Simulation summary

Calculations on tetragonal VNb2 in I4/mmm (keeping the VW2 lattice) with DFT (PBEsol) (remark: doubtful) yield an ωp ∥ c of 7.748 eV.

With WC, we obtain for monoclinic BaYBS4 in C2/m a hole effective mass (harmonic mean over directions) of 0.869 m₀.

With HSE06 hybrid DFT, we obtain for tetragonal Cr3WSb8 in P422 a formation energy of 0.08 eV/atom.

With r2SCAN meta-GGA, we obtain for Zr2As in I4/mmm (at 4 GPa) a volume per atom of 19.2 A^3/atom.

Calculations on monoclinic In3GaAlAs5 in Cm with PET-OMat-S+D3(BJ) (machine-learned potential) yield a lowest optical-branch frequency at the BZ center (negative for an imaginary mode) of 42.46 cm-1.

Calculations on monoclinic CaScLiS3 in C2/m with PET-MAD-S 1.6 (machine-learned potential) (remark: without LO-TO splitting) yield a top zone-centre optical mode of 431 cm-1.

With PET-OMAD-S (machine-learned potential), we obtain for cubic Zr2RuPd in Fm-3m a lowest optical-branch frequency at the BZ center (negative for an imaginary mode) of 97.03 cm-1.

Calculations on orthorhombic CoAg7 in Fmmm with DFT (PBEsol) yield a magnetic moment of 0.00 Bohr magnetons per atom.

With HSE06 hybrid DFT, we obtain for AuIrS2 in R-3m (on the lattice of AgIrS2) a calculated Eg (direct) of 2.365 eV.

Calculations on orthorhombic MgZnZr2Rh2 in Imma with DFT-LDA yield a calculated band-gap energy of 0.00 eV.

With rigid-ion Morse (force field), we obtain for orthorhombic strontium orthogermanate (Sr2GeO4) in Ama2 (-2% isotropic strain within the (010) plane) a strain energy per atom of 2.767 meV atom⁻¹ and a ⟨σ∥⟩ (tension positive) of -1.303 GPa.

Calculations on hexagonal Mg2TaAlB8 in P6/mmm with DFT (PBEsol) (remark: without LO-TO splitting) yield a top zone-centre optical mode of 921 cm-1.